We ran r2SCAN meta-GGA on BaCdIO6 [P312] and found that its magnetic moment is 0.11 μ_B/atom.
When Sr2CuFeO6 [P4/mmm] is calculated with r2SCAN+U, the magnetic moment is 0.00 μ_B/atom.